Simulation summary

With GGA-PBEsol, we obtain for the N adatom on the (111) surface of Co (Fm-3m, No. 225) (surface: vicinal (332) (unreconstructed), step: B (close-packed, triangular microfacet), terrace width: 11.3 Å, coverage: 1 N/7.3 Å of step, site: hcp at step, coordination: 1 Co_edge + 2 Co_terrace) a magnetic moment of N of 0.1 μB.